First-principles data

Co1 Mn8 (I4/mmm, no. 139) by r²SCAN => ρ 6.54 g/cm3, signed distance to the hull of all other phases (positive above) 34 meV/atom, cohesive energy of the solid 3.44 eV per atom, N(E_F) 0.73 per eV per atom
Th2Zn17-type Sm2Fe17N3 by r²SCAN => ρ 7.71 g/cm3, signed distance to the hull of all other phases (positive above) 98 meV/atom, N(E_F) 0.39 per eV per atom; vs lab value: density = 7.68 g/cm³ (rhombohedral, Th2Zn17 type)
As3 Cd3 La1 (P63/mmc, no. 194) by r²SCAN+rVV10 => ρ 6.37 g/cm3, signed distance to the hull of all other phases (positive above) -16 meV/atom, cohesive energy of the solid 3.15 eV per atom
O5 Sn2 Zn1 (Cmcm, no. 63) by r²SCAN => ρ 6.08 g/cm3, signed distance to the hull of all other phases (positive above) 85 meV/atom, cohesive energy of the solid 4.50 eV per atom
MgAgAs-type TiPtGe by r²SCAN+rVV10 => ρ 10.05 g/cm3, signed distance to the hull of all other phases (positive above) -211 meV/atom, cohesive energy of the solid 5.99 eV per atom
Gd1 Na1 O2 (I41/amd, no. 141) by r²SCAN => ρ 6.24 g/cm3, signed distance to the hull of all other phases (positive above) -118 meV/atom, cohesive energy of the solid 5.65 eV per atom
Cu2C3N6H6Br2 (P21/m, no. 11) by r²SCAN+rVV10 => ρ 3.09 g/cm3, signed distance to the hull of all other phases (positive above) 50 meV/atom, cohesive energy of the solid 4.32 eV per atom
SrPt4Ge2 (P42/mnm) by r²SCAN => ρ 13.54 g/cm3, signed distance to the hull of all other phases (positive above) 23 meV/atom, cohesive energy of the solid 5.31 eV per atom, N(E_F) 0.41 per eV per atom
CH4 (I-43m) by r²SCAN+D4 => ρ 0.57 g/cm3, signed distance to the hull of all other phases (positive above) -148 meV/atom
Ba3 Si3 Zn1 (Imm2, no. 44) by r²SCAN => ρ 4.49 g/cm3, signed distance to the hull of all other phases (positive above) 12 meV/atom, cohesive energy of the solid 3.57 eV per atom, N(E_F) 0.21 per eV per atom
B2 C6 Ca1 (P6/mmm, no. 191) by r²SCAN => ρ 2.15 g/cm3, signed distance to the hull of all other phases (positive above) 34 meV/atom, cohesive energy of the solid 6.90 eV per atom, N(E_F) 0.04 per eV per atom
In1 Li1 S2 (Pna21, no. 33) by r²SCAN => ρ 3.37 g/cm3, signed distance to the hull of all other phases (positive above) -63 meV/atom, cohesive energy of the solid 3.61 eV per atom; vs lab value: density = 3.54 g/cm³ (orthorhombic)
Ba1 Ga2 Te4 (P4/nbm, no. 125) by r²SCAN+rVV10 => ρ 5.38 g/cm3, signed distance to the hull of all other phases (positive above) -48 meV/atom, cohesive energy of the solid 3.55 eV per atom
ErTiSi (P4/nmm) by r²SCAN => ρ 6.70 g/cm3, signed distance to the hull of all other phases (positive above) -34 meV/atom, N(E_F) 0.41 per eV per atom
Ga1 K2 Na1 P2 (Ibam, no. 72) by r²SCAN => ρ 2.54 g/cm3, signed distance to the hull of all other phases (positive above) -41 meV/atom, cohesive energy of the solid 2.67 eV per atom; vs lab value: density = 2.521 g/cm³ (orthorhombic, X-ray density)
Hg1 Ni2 Tm6 (Immm, no. 71) by r²SCAN => ρ 10.46 g/cm3, signed distance to the hull of all other phases (positive above) 4 meV/atom, N(E_F) 0.86 per eV per atom
Ca1 O4 Sc2 (Pnma, no. 62) by SCAN => ρ 3.95 g/cm3; vs lab value: density = 3.89 g/cm³
Ca1 Li2 O2 (P-3m1, no. 164) by r²SCAN+rVV10 => ρ 2.76 g/cm3, signed distance to the hull of all other phases (positive above) 27 meV/atom, cohesive energy of the solid 4.72 eV per atom
ZrNbSe4 (P2/m) by r²SCAN+rVV10 => ρ 5.86 g/cm3, signed distance to the hull of all other phases (positive above) 59 meV/atom, cohesive energy of the solid 5.16 eV per atom, N(E_F) 0.41 per eV per atom
N2 S1 Zr2 (P-3m1, no. 164) by r²SCAN => ρ 5.52 g/cm3, signed distance to the hull of all other phases (positive above) 11 meV/atom, cohesive energy of the solid 6.75 eV per atom
Ga1 O4 Sb1 (I41md, no. 109) by r²SCAN => ρ 6.54 g/cm3, signed distance to the hull of all other phases (positive above) -103 meV/atom, cohesive energy of the solid 4.55 eV per atom; vs lab value: Ga1 O4 Sb1 (tetragonal, P42/mnm): density = 6.57 g/cm³ (powder, from lattice parameters, X-ray density)
B1 Mo1 Ti1 (Cmcm, no. 63) by r²SCAN => ρ 7.04 g/cm3, signed distance to the hull of all other phases (positive above) 3 meV/atom, cohesive energy of the solid 6.13 eV per atom, N(E_F) 0.47 per eV per atom
Nb2MnB2 (P4/mbm) by r²SCAN => ρ 7.56 g/cm3, signed distance to the hull of all other phases (positive above) 46 meV/atom, cohesive energy of the solid 6.31 eV per atom, N(E_F) 0.59 per eV per atom
Ga1 La8 Sb5 (I-4, no. 82) by r²SCAN+rVV10 => ρ 6.62 g/cm3, signed distance to the hull of all other phases (positive above) 8 meV/atom, cohesive energy of the solid 4.82 eV per atom, N(E_F) 1.05 per eV per atom
C1 Si1 Ti3 (Cmcm, no. 63) by r²SCAN => ρ 4.51 g/cm3, signed distance to the hull of all other phases (positive above) 8 meV/atom, cohesive energy of the solid 6.13 eV per atom, N(E_F) 0.61 per eV per atom
As1 Ga1 Sc2 (Cmcm, no. 63) by r²SCAN => ρ 4.78 g/cm3, signed distance to the hull of all other phases (positive above) 8 meV/atom, cohesive energy of the solid 4.57 eV per atom, N(E_F) 0.43 per eV per atom
MnNi9Ga2 (P4/mmm) by r²SCAN => ρ 9.00 g/cm3, signed distance to the hull of all other phases (positive above) 6 meV/atom, cohesive energy of the solid 4.48 eV per atom, N(E_F) 0.57 per eV per atom
Bi2 Ge3 Se6 (R-3m, no. 166) by rev-vdW-DF2 => ρ 6.58 g/cm3, signed distance to the hull of all other phases (positive above) 11 meV/atom
Ca2Sb2O7 (Imma) by r²SCAN => ρ 5.17 g/cm3, signed distance to the hull of all other phases (positive above) -81 meV/atom, cohesive energy of the solid 5.01 eV per atom
Mo1 Nb3 W1 (C2/m, no. 12) by r²SCAN => ρ 10.92 g/cm3, signed distance to the hull of all other phases (positive above) 3 meV/atom, cohesive energy of the solid 6.66 eV per atom, N(E_F) 0.70 per eV per atom
inverse Heusler Fe2CoAl by r²SCAN => ρ 7.04 g/cm3, signed distance to the hull of all other phases (positive above) 69 meV/atom, cohesive energy of the solid 4.63 eV per atom, N(E_F) 0.80 per eV per atom
Mg2SiO4 (P-3m1) by r²SCAN => ρ 3.20 g/cm3, signed distance to the hull of all other phases (positive above) 66 meV/atom, cohesive energy of the solid 5.79 eV per atom; vs lab value: Mg2SiO4 (Pnma): density = 3.2 g/cm³ (theoretical density)